First-principles data

Cd3ZnSTe3 (R3m) (+3% biaxial strain in the (11-20) plane, other dimensions held) was studied in PET-OMat-S+D3(BJ) (machine-learned potential) (remark: without LO-TO splitting), where its highest zone-center phonon equals 247 cm-1.